Simulation summary

With r2SCAN ΔSCF on r2SCAN+rVV10 geometries, we obtain for a surface O atom (bonded to Si, and to Hf of the adsorbate; 0.3 Å below the adsorbate-free surface's top heavy atom) beside the adsorbed product of the step O-Hf(NEtMe)3* → O-Hf(NEtMe)(NMeCHMe)* + HNEtMe (earlier: Hf(NEtMe)4 binds at O-H and loses NEtMe as HNEtMe) on low-cristobalite SiO2 (101) facet terminated by single silanols at 4.9/nm² (θ = 0.61 nm⁻²) (remark: its lab check passed, but had no case like this; the product may have lower forms) a core-level O 1s binding energy (from the vacuum level of the adsorbate-free surface, calibrated to one measured line) of 536.30 eV, a core-level O 1s binding-energy shift (relative to the substrate's own line) of -1.67 eV, an initial-state part of the O 1s shift (relative to the substrate's own line) of -1.02 eV and a final-state (screening) part of the O 1s shift (relative to the substrate's own line) of -0.65 eV.
With PBEsol ΔSCF on r2SCAN+rVV10 geometries, we obtain for a surface O atom (bonded to H and 2 Hf, and to Zr of the adsorbate; 2.2 Å below the adsorbate-free surface's top heavy atom) beside intact adsorbed ZrCl4 on OH-terminated amorphous HfO2 (6.7 OH nm⁻²) (θ = 0.84 nm⁻²) (remark: its lab check passed, but had no case like this; one small patch, and a learned potential made the glass; a bond of the surface opens) a core-level O 1s binding energy (from the vacuum level of the adsorbate-free surface, calibrated to one measured line) of 536.60 eV and a core-level O 1s binding-energy shift (relative to the substrate's own line) of 2.09 eV.
Calculations on a surface O atom (bonded to 4 Al; level with the adsorbate-free surface's top heavy atom) beside reacted NF3 (split into NO (with O from the slab, with no bond to the surface) and 3 × F (on Al)) on clean α-Al2O3(0001) (θ = 0.73 nm⁻²) with PBEsol ΔSCF on r2SCAN+rVV10 geometries (remark: its lab check passed, but had no case like this; other products may be lower) yield a core-level O 1s binding energy (from the vacuum level of the adsorbate-free surface, calibrated to one measured line) of 536.75 eV and a core-level O 1s binding-energy shift (relative to the substrate's own line) of 1.28 eV.